First-principles data

SevenNet-0+D3(BJ) (machine-learned potential) predicts that C₄H₆N₆S₃ (#15) (remark: without LO-TO splitting) has a highest Γ-point phonon frequency of 3322 1/cm. EAM (force field) gives Zr₇Mo (#139) (remark: without LO-TO splitting) a highest Γ-point phonon frequency of 205 1/cm. PET-OMat-S (machine-learned potential) predicts that Nb₂CSb MAX phase (remark: without LO-TO splitting) has a highest Γ-point phonon frequency of 587 1/cm. rVV10 predicts that C6HF2N3O6 (C2) (remark: without LO-TO splitting) has a highest Γ-point phonon frequency of 3145 1/cm.